First-principles data

## ordered CuIn0.5Ga0.5Se2 [I-4]
MS0 results
calculated band gap: 0.18 eV

## KNa2Hg3SbP [R3m]
HSE06 results
E_form: -0.08 eV/atom

## MgYPt2Al2 [P-3m1]
PBEsol results
DOS within ~0.2 eV of EF: 0.478 states/eV per atom
shear modulus (VRH average): 46.83 GPa
isotropic Young's modulus in the Voigt–Reuss–Hill (VRH) scheme: 123.4 GPa
elastic stiffness c11: 221.6 GPa
elastic stiffness c12: 106.9 GPa
elastic stiffness c13: 71.82 GPa

## CuGaSTe [I2_12_12_1]
optPBE-vdW results
calculated band gap: 0.19 eV